Simulation summary

Within r2SCAN, a neutral W vacancy in WMoSSe3 in P21/m (24-atom cell, from the pure elements) (remark: doubtful: it includes the strain energy of another functional's geometry) is found to have a defect formation energy of 4.87 eV.
Within r2SCAN+rVV10+SOC, the point defect V_Hf (q = 0) (next to 2 C and 4 N) in tetragonal CHf2N3Nb2 in P4/mmm, #123 (32-atom cell, from the pure elements) (remark: doubtful) is found to have a defect formation energy of 3.15 eV.
The point defect V_Zn (q = 0) (next to 1 S, 1 Se and 2 Te) in orthorhombic SSeTe6Zn8 in Pmm2, #25 (32-atom cell, from the pure elements) was studied in MACE-MPA-0+D3(BJ) (machine-learned potential), where its defect formation energy equals 1.76 eV.
Within PET-OMat-S (machine-learned potential), a neutral Ti-on-Ga antisite in Ti2Ga in I4/mmm (27-atom cell, Ga-rich) is found to have a defect formation energy of 1.80 eV.
The point defect Au_Sn (q = 0) (site 1 of 3) in orthorhombic AuSb3Sn4 in Pmn2_1, #31 (32-atom cell, from the pure elements) was studied in r2SCAN (remark: doubtful: it includes the strain energy of another functional's geometry), where its defect formation energy equals 0.14 eV.
Within r2SCAN, the point defect V_Mg (q = 0) (12-fold site) in hexagonal Au4Mg6Sr in P-6m2, #187 (33-atom cell, from the pure elements) is found to have a defect formation energy of 1.24 eV.
The point defect Mg_In (q = 0) in rhombohedral InMg2N in R-3m, #166 (28-atom cell, from the pure elements) was studied in SCAN (remark: doubtful: it includes the strain energy of another functional's geometry), where its defect formation energy equals 0.14 eV.
Within r2SCAN, the point defect Pd_i (q = 0) in tetragonal La2Pd9Zr in P4/mmm, #123 (24-atom cell, from the pure elements) is found to have a defect formation energy of 1.94 eV.
Within BEEF-vdW, the point defect V_Ga (q = 0) in tetragonal AlAsGaSb in P-4m2, #115 (32-atom cell, from the pure elements) (remark: doubtful: it includes the strain energy of another functional's geometry) is found to have a defect formation energy of 2.15 eV.
A neutral Ba vacancy (4-fold site) in Ba5As2 in P-1 (28-atom cell, As-rich) was studied in vdW-DF3-opt2 (remark: doubtful: it includes the strain energy of another functional's geometry), where its defect formation energy equals 0.20 eV.
A neutral Ar interstitial in CaPt3B in P-31m (30-atom cell, from the pure elements) was studied in PBEsol, where its defect formation energy equals 7.15 eV.
Within r2SCAN+D4, a neutral Se interstitial in MgAl2Se4 in I-4 (56-atom cell, from the pure elements) (remark: doubtful: it includes the strain energy of another functional's geometry) is found to have a defect formation energy of 1.68 eV.
Within HSE06, the point defect Au_Zn (q = 0) in tetragonal AuY2Zn in P4/mmm, #123 (32-atom cell, from the pure elements) (remark: doubtful: it includes the strain energy of another functional's geometry) is found to have a defect formation energy of -0.99 eV.
The point defect S_Se (q = 0) in orthorhombic ordered PbS0.75Se0.25 in Pmmm, #47 (32-atom cell, from the pure elements) was studied in PET-OMat-S (machine-learned potential) (remark: doubtful: it includes the strain energy of another functional's geometry), where its defect formation energy equals -0.08 eV.
Within r2SCAN+SOC, a neutral W interstitial in WP2 in C2/m (36-atom cell, P-rich) (remark: doubtful: it includes the strain energy of another functional's geometry) is found to have a defect formation energy of 5.29 eV.
The point defect V_Si (q = 0) in monoclinic ordered Ge0.9375Si0.0625 in Cm, #8 (64-atom cell, Ge-rich) was studied in HSE06 (remark: doubtful: it includes the strain energy of another functional's geometry), where its defect formation energy equals 3.47 eV.